First-principles data

PET-OMat-S (machine-learned potential) predicts that VTa2N3 (space group P-6) ((0001) plane strained biaxially by -0.75%) has a strain energy per atom of 2.159 meV per atom and a mean in-plane stress σ∥ (positive = tensile) of -4.439 GPa.